{"compound": "ordered Sn₀.₅Ge₁.₅SiN₄", "space_group": "Pm, no. 6", "system": "biaxial ε∥ = +1.5%, (001) plane", "method": "AM05", "calculated band-gap energy [eV]": 2.42}
{"compound": "vanadium sulfide VS₂", "system": "2D slab, uniaxial strain of +0.75% in the sheet plane, transverse to the shortest primitive vector", "method": "revPBE", "remark": "without LO-TO splitting", "highest-frequency Γ mode without LO–TO splitting [cm^-1]": 414}
{"compound": "In6N5P", "space_group": "P3m1", "system": "+1.6% biaxial strain in the (0001) plane, other dimensions held", "method": "DFT (r2SCAN)", "electronic DOS in a window of about ±0.4 eV centered on the Fermi energy [states/eV per atom]": 0.055, "E(ε) − E(0) [meV/atom]": 6.958, "average in-plane stress (tensile positive) [GPa]": 4.131}
{"compound": "thallium sodium silver selenide Tl₂Na₃Ag₃Se₄", "space_group": "Cm, no. 8", "method": "DFT (r2SCAN)", "calculated band-gap energy [eV]": 1.35}
{"compound": "barium zirconium tin oxide Ba₂ZrSnO₆", "space_group": "Fm-3m, no. 225", "system": "[111] axis strained uniaxially by +0.75%", "method": "DFT-PBE", "remark": "doubtful", "harmonic mean of the directional hole effective masses [m_e]": 1.233}
{"compound": "ZrVN2", "space_group": "P4/mmm", "method": "DFT-PBEsol", "unit cell dimension a [angstrom]": 3.083, "cell parameter along the c axis [angstrom]": 4.363, "calculated density [g/cc]": 6.816, "average nearest-neighbor distance ⟨dNN⟩ [angstrom]": 2.180, "minimum distance from V to its nearest neighbors [angstrom]": 2.180, "largest V–ligand distance in the first coordination shell [angstrom]": 2.181}
{"compound": "potassium lanthanum tin oxide KLaSn₂O₆", "space_group": "I-42m, no. 121", "method": "DFT-PBEsol", "remark": "doubtful", "harmonic mean of the directional hole effective masses [m_e]": 1.384}
{"compound": "indium barium niobium oxide InBa₂NbO₆", "space_group": "P4/mmm, no. 123", "method": "rSCAN", "calculated band-gap energy [eV]": 0.43}